Computed values

Within DFT (r2SCAN), Cu₁₀AlPt intermetallic in P6̄2m, hexagonal (remark: doubtful) is found to have a refractive index at 589 nm of 1.732.
V₃Nb₅ intermetallic in P4/mmm, tetragonal was studied in DFT-PBEsol (remark: doubtful: two programs disagree under PBEsol), where its refractive index at 589 nm equals 3.103, its extinction coefficient at 589 nm equals 3.528 and its extinction coefficient at 193 nm equals 2.581.